First-principles data

* trigonal CsSnSbBr6(11-20) surface (space group P312), 11.2 Å film: vdW-DF-cx electron affinity 4.14 eV
* monoclinic In2GaPAs2 (space group Pm): DFT (r2SCAN) bulk modulus 65 GPa
* hexagonal ErCuSi (space group P63/mmc), neutral Si_Cu, 24-atom cell, from the pure elements: PET-OMat-S (machine-learned potential) formation energy -0.04 eV
* Mg2Hg2ZnS5 (space group Cm), neutral S vacancy (next to 1 Hg, 1 Mg and 2 Zn), 30-atom cell, from the pure elements: DFT (r2SCAN) formation energy 2.35 eV
* orthorhombic Ir5AuZn6 (space group Immm), neutral Au_Ir (site 3 of 3), 24-atom cell, from the pure elements: r2SCAN+SOC (remark: doubtful: it includes the strain energy of another functional's geometry) formation energy -0.23 eV
* monoclinic Ca2Pd2Ge (space group C2/c): DFT (r2SCAN) shortest distance between two atoms 2.547 Å
* pseudobrookite-type iron dititanate, P_O (next to 1 Fe and 3 Ti), 1 in 30: DFT (r2SCAN) lattice constant a 3.848 Å, lattice constant b 9.736 Å, lattice constant c 10.03 Å, mean distance from the doped site to its 4 nearest neighbours 2.334 Å, change in volume per atom 2.415 %
* orthorhombic YNi4Ge (space group Cmmm): DFT-PBEsol density of states within about 0.4 eV of the Fermi level 0.670 states/eV per atom
* tetragonal Ba4PBiO (space group I4mm), Se_Bi, 1 in 5: MACE-MPA-0 (machine-learned potential) substitution energy -1.18 eV
* cubic Ba2TiFeO6 (space group Fm-3m), vanadium substitutional on Ti, 1 in 4: DFT (r2SCAN) substitution energy 1.00 eV
* trigonal Ba3Fe3Si2TaO14 (space group P321), neutral Si_i, 46-atom cell: DFT-PBEsol (remark: not the ground state) net spin moment of the cell 26 μB, largest spin moment on one atom 3.523 μB
* monoclinic Pd3Cu7 (space group C2/m): DFT-PBEsol formation energy -0.10 eV/atom
* orthorhombic YNiGa2(001) surface (space group Cmcm), 9.9 Å film: PET-OMat-S (machine-learned potential) surface energy 1.35 J/m2
* tetragonal NaZn7O8 (space group P-4m2), far pair: DFT-PBEsol (remark: doubtful) interaction energy of the pair (negative for attraction) 0.203 eV
* monoclinic Ba4SrAu(010) surface (space group P21/m), 8.4 Å film: MACE-MPA-0 (machine-learned potential) surface energy 0.25 J/m2
* Ca2MnSbO6 (space group P21/m), Co substituting for Mn, 1 in 4: r2SCAN+rVV10 (remark: not the ground state; doubtful: the moment doesn't fit the electron count, so bands are partly filled on this k-mesh) net spin moment of the cell 14.29 μB, largest spin moment on one atom 3.385 μB